Computed values

The Si<sub>i</sub> defect in 4H-SiC (polytype 4H, defect charge -2, Si position with 4-fold C coordination at 1.88-1.89 Å) was studied in r2SCAN meta-GGA (remark: leaves out electrons in basins with no nucleus), where its mean Bader charge on 2 Si atoms at 1.0 Å from the defect centre equals 1.52 e, its Bader atomic charge at a single C site (distance to defect centre: 2.1 Å) equals -2.80 e, its Bader atomic charge at a single C site (distance to defect centre: 2.2 Å) equals -2.77 e, its mean Bader charge on 2 C atoms at 2.3 Å from the defect centre equals -2.84 e, its mean Bader charge on 2 Si atoms at 2.7 Å from the defect centre equals 2.58 e and its mean Bader charge on 2 Si atoms at 3.1 Å from the defect centre equals 2.74 e. A surface Si atom (bonded to 2 Si, and to C and Ga of the adsorbate; 1.2 Å below the adsorbate-free surface's top heavy atom) beside reacted GaMe3 (split into C2H6Ga (on Si) and CH3 (on Si)) on Si(100)-(2×1), with one F on each dimer atom (coverage 0.85 per nm²) was studied in r2SCAN on r2SCAN+rVV10 geometries (remark: other products may be lower), where its net Bader charge of the silicon atom in the ground state equals 0.77 e and its q<sub>Bader</sub>(Si) with the core hole (hole charge included) equals -0.56 e. A surface Si atom (bonded to 4 Ni and Si, and to Cl and W of the adsorbate; 0.2 Å above the adsorbate-free surface's top heavy atom) beside intact adsorbed WOCl4 on bare NiSi(010), in the setting Pnma, whose b is the shortest axis (coverage 0.89 per nm²) was studied in r2SCAN on r2SCAN+rVV10 geometries (remark: the thin slab distorts; the surface is metastable, as it has a lower form; at best metastable, as a reacted form is lower), where its net Bader charge of the silicon atom in the ground state equals 0.50 e and its q<sub>Bader</sub>(Si) with the core hole (hole charge included) equals -0.24 e. The As<sub>O</sub> defect in low quartz (SiO<sub>2</sub>) (defect charge of +1) was studied in r2SCAN meta-GGA (remark: the ground state's spin is unsure), where its mean Bader charge on 2 Si atoms at 2.3 Å from the defect centre equals 2.97 e, its Bader atomic charge at a single O site (distance to defect centre: 2.6 Å) equals -1.57 e, its mean Bader charge on 2 O atoms at 2.9 Å from the defect centre equals -1.60 e, its mean Bader charge on 3 O atoms at 3.0 Å from the defect centre equals -1.62 e, its Bader atomic charge at a single Si site (distance to defect centre: 3.0 Å) equals 3.22 e and its Bader atomic charge at a single O site (distance to defect centre: 3.1 Å) equals -1.61 e. V<sub>N</sub>-V<sub>Si</sub> in beta-Si<sub>3</sub>N<sub>4</sub> in P6<sub>3</sub>/m (charge state -1, on the N site with 3 Si neighbors at 1.73 Å and the N site with 3 Si neighbors at 1.73–1.74 Å) was studied in r2SCAN meta-GGA (remark: the vacancy's electrons may be shared out unevenly), where its Bader charge of one Si atom 3.4 Å from the defect center (higher value of the 2 types at that distance) equals 3.08 e, its Bader atomic charge at a single N site (distance to defect centre: 3.4 Å) equals -2.31 e, its Bader atomic charge at a single N site (distance to defect centre: 3.6 Å) equals -2.31 e, its Bader atomic charge at a single Si site (distance to defect centre: 3.7 Å) equals 3.07 e, its Bader atomic charge at a single N site (distance to defect centre: 3.9 Å) equals -2.30 e and its mean Bader charge on 2 N atoms at 4.0 Å from the defect centre equals -2.30 e. Within r2SCAN meta-GGA, F<sub>O</sub>-H<sub>i</sub> in HfSiO<sub>4</sub> in I4<sub>1</sub>/amd (charge 0, atom: Si with 1 H at 1.45 Å, 3 O at 1.64 to 1.65 Å and 1 F at 2.10 Å, 1.5 Å from the defect) is found to have a net Bader charge on Si in the ground state of 3.08 e and a change in Si Bader charge relative to the perfect crystal of -0.11 e. Within r2SCAN on r2SCAN+rVV10 geometries, a Si atom (bonded to N and 3 C) of intact adsorbed trimethyl(pyrrolidino)silane on OH-terminated amorphous HfO<sub>2</sub> (6.7 OH nm⁻²) (adsorbed at an areal density of 0.84/nm²) (remark: one small patch, and a learned potential made the glass) is found to have a net Bader charge of the silicon atom in the ground state of 2.84 e, a q<sub>Bader</sub>(Si) with the core hole (hole charge included) of 2.07 e and a Bader electron gain ΔN of the adsorbate in response to core ionization (overestimates the transferred charge) of 0.09.